First-principles data

gas-phase ion-pair formation e⁻ + Co(MeCp)(C4H6) → Co(C4H6)⁺ + MeCp⁻ + e⁻, ligand: butadiene; PBE0-D3(BJ)//ωB97X-D3(BJ) (remark: not checked against measurements); E_th (thermochemical, 0 K): 8.48 eV
the gas-phase dissociative ionization e⁻ + NbF5(py) → NbF4(py) + F⁺ + 2 e⁻, py: pyridine; B2GP-PLYP-D3(BJ)//ωB97X-D3(BJ) (remark: not checked against measurements); E_th (thermochemical, 0 K): 22.82 eV
gas-phase dissociative electron attachment e⁻ + Hf(OMe)4(py) → Hf(OMe)3(py)⁻ (rearranged) + OCH3, py: pyridine; ωB97M-V//ωB97X-D3(BJ) (remark: not checked against measurements); E_th (thermochemical, 0 K): 3.46 eV
gas-phase dissociative electron attachment e⁻ + Hf(NHtBu)(OMe)3 → Hf(OMe)3⁻ + NHtBu; PBE0-D3(BJ)//ωB97X-D3(BJ) (remark: not checked against measurements); E_th (thermochemical, 0 K): 3.87 eV
gas-phase ion-pair formation e⁻ + SiCl(NMe2)2 → Si(NMe2)2⁺ + Cl⁻ + e⁻; CCSD(T)//ωB97X-D3(BJ) (remark: not checked against measurements); E_th (thermochemical, 0 K): 6.83 eV
gas-phase dissociative ionization e⁻ + SeCl(NHtBu) → Se(NHtBu)⁺ + Cl + 2 e⁻; ωB97M-V//ωB97X-D3(BJ) (remark: not checked against measurements); E_th (thermochemical, 0 K): 10.32 eV
gas-phase dissociative electron attachment e⁻ + MoF5(hmds) → MoF4(hmds) + F⁻, hmds: bis(trimethylsilyl)amido; r²SCAN-D4//ωB97X-D3(BJ) (remark: not checked against measurements); E_th (thermochemical, 0 K): 0.52 eV
the gas-phase dissociative electron attachment e⁻ + As(NH2)(NHtBu)2 → As(NHtBu)2 + NH2⁻; r²SCAN-D4//ωB97X-D3(BJ) (remark: not checked against measurements); E_th (thermochemical, 0 K): 2.20 eV
gas-phase dissociative ionization e⁻ + Zn(SMe) → Zn + SMe⁺ (rearranged) + 2 e⁻; r²SCAN-D4//ωB97X-D3(BJ) (remark: not checked against measurements); E_th (thermochemical, 0 K): 9.09 eV
gas-phase dissociative electron attachment e⁻ + Sc(NMe2)2(OH) → Sc(NMe2)2⁻ + OH; PBE0-D3(BJ)//ωB97X-D3(BJ) (remark: not checked against measurements); E_th (thermochemical, 0 K): 4.87 eV
gas-phase dissociative electron attachment e⁻ + Ti(NMe2)3(OSiH3) → Ti(NMe2)2(OSiH3)⁻ + NMe2; ωB97M-V//ωB97X-D3(BJ) (remark: not checked against measurements; a ground state's spin is unsure); E_th (thermochemical, 0 K): 2.94 eV
the gas-phase dissociative ionization e⁻ + GeH3(OSiMe3) → GeH3⁺ + OSiMe3 + 2 e⁻; CCSD(T)//ωB97X-D3(BJ) (remark: not checked against measurements); E_th (thermochemical, 0 K): 12.51 eV
the gas-phase dissociative electron attachment e⁻ + BH(iPr)2 → BH(iPr)⁻ + iPr; B2GP-PLYP-D3(BJ)//ωB97X-D3(BJ) (remark: not checked against measurements; a ground state's spin is unsure); E_th (thermochemical, 0 K): 4.00 eV
gas-phase dissociative ionization e⁻ + SbCl2(OtBu) → SbCl(OtBu)⁺ + Cl + 2 e⁻; B2GP-PLYP-D3(BJ)//ωB97X-D3(BJ) (remark: not checked against measurements); E_th (thermochemical, 0 K): 10.74 eV
e⁻ + BCl2(hexafluoroacetylacetonate) → BCl2 + rearranged hexafluoroacetylacetonate⁺ + 2 e⁻ in the gas phase, hfac: hexafluoroacetylacetonato; ωB97M-V//ωB97X-D3(BJ) (remark: not checked against measurements); E_th (thermochemical, 0 K): 15.55 eV
gas-phase dissociative ionization e⁻ + CoCp(CO)(NCMe) → CoCp(CO) + MeCN⁺ + 2 e⁻, NCMe: acetonitrile; ωB97M-V//ωB97X-D3(BJ) (remark: not checked against measurements; the double hybrid and the other functionals disagree; a ground state's spin is unsure); E_th (thermochemical, 0 K): 12.23 eV
gas-phase dissociative ionization e⁻ + Zr(NCO)(NMe2)3 → Zr(NCO)(NMe2)2 + NMe2⁺ (rearranged) + 2 e⁻; PBE0-D3(BJ)//ωB97X-D3(BJ) (remark: not checked against measurements); E_th (thermochemical, 0 K): 9.59 eV
gas-phase dissociative electron attachment e⁻ + Nb(iPr)Cl4 → NbCl4 + iPr⁻; ωB97M-V//ωB97X-D3(BJ) (remark: not checked against measurements); E_th (thermochemical, 0 K): 1.62 eV
the gas-phase ion-pair formation e⁻ + Pt(vtms)(CO)2 → Pt(vtms)(CO)⁻ + CO⁺ + e⁻, vtms: vinyltrimethylsilane; ωB97M-V//ωB97X-D3(BJ) (remark: not checked against measurements); E_th (thermochemical, 0 K): 14.63 eV
gas-phase ion-pair formation e⁻ + WO2(NMe2)2 → WO2(NMe2)⁻ + NMe2⁺ (rearranged) + e⁻; ωB97M-V//ωB97X-D3(BJ) (remark: not checked against measurements); E_th (thermochemical, 0 K): 7.74 eV
gas-phase dissociative electron attachment e⁻ + Si(CH2tBu)Cl3 → Si(CH2tBu)Cl2 + Cl⁻; CCSD(T)//ωB97X-D3(BJ) (remark: not checked against measurements); E_th (thermochemical, 0 K): 1.22 eV
EI fragmentation RhCl(CO)3 + e⁻ → [CO]⁺ + RhCl(CO)2 + 2e⁻ (gas phase); CCSD(T)//ωB97X-D3(BJ) (remark: not checked against measurements); E_th (thermochemical, 0 K): 15.33 eV
gas-phase ion-pair formation e⁻ + AsCl2(SMe) → AsCl2⁻ + SMe⁺ (rearranged) + e⁻; PBE0-D3(BJ)//ωB97X-D3(BJ) (remark: not checked against measurements; a ground state's spin is unsure); E_th (thermochemical, 0 K): 8.82 eV
gas-phase dissociative electron attachment e⁻ + Ru(CO)(tBu-dad) → Ru(tBu-dad)⁻ + CO, tBu-dad: 1,4-di-tert-butyl-1,4-diazabutadiene; B2GP-PLYP-D3(BJ)//ωB97X-D3(BJ) (remark: not checked against measurements; a ground state's spin is unsure); E_th (thermochemical, 0 K): 2.27 eV
the gas-phase dissociative electron attachment e⁻ + MgPhCl → MgCl + Ph⁻; ωB97M-V//ωB97X-D3(BJ) (remark: not checked against measurements); E_th (thermochemical, 0 K): 2.05 eV
the gas-phase ion-pair formation e⁻ + Ti(NMe2)3(OSiH3) → Ti(NMe2)2(OSiH3)⁻ + NMe2⁺ (rearranged) + e⁻; ωB97M-V//ωB97X-D3(BJ) (remark: not checked against measurements; a ground state's spin is unsure); E_th (thermochemical, 0 K): 8.69 eV
process e⁻ + GaH2(hmds)(g) → GaH2(g) + hmds⁺(g, rearranged) + 2 e⁻, hmds: bis(trimethylsilyl)amido; PBE0-D3(BJ)//ωB97X-D3(BJ) (remark: not checked against measurements); E_th (thermochemical, 0 K): 9.59 eV
gas-phase dissociative ionization e⁻ + MoCpMe(CO) → MoCpMe + CO⁺ + 2 e⁻; CCSD(T)//ωB97X-D3(BJ) (remark: not checked against measurements; some of this molecule's thresholds have a large triples correction; a ground state's spin is unsure); E_th (thermochemical, 0 K): 15.52 eV
gas-phase dissociative ionization e⁻ + TeMePh → TePh⁺ + CH3 + 2 e⁻; ωB97M-V//ωB97X-D3(BJ) (remark: not checked against measurements); E_th (thermochemical, 0 K): 10.09 eV
the gas-phase dissociative electron attachment e⁻ + BMe3(SMe2) → BMe2(SMe2)⁻ (as loosely held pieces) + CH3; ωB97M-V//ωB97X-D3(BJ) (remark: not checked against measurements); E_th (thermochemical, 0 K): 2.69 eV
gas-phase dissociative electron attachment e⁻ + MnCp(CO)2(PH3) → MnCp(CO)(PH3)⁻ + CO; PBE0-D3(BJ)//ωB97X-D3(BJ) (remark: not checked against measurements; the double hybrid and the other functionals disagree); E_th (thermochemical, 0 K): 1.37 eV
the gas-phase ion-pair formation e⁻ + NbCl5(NHMe2) → NbCl5⁻ + HNMe2⁺ + e⁻; ωB97M-V//ωB97X-D3(BJ) (remark: not checked against measurements); E_th (thermochemical, 0 K): 6.00 eV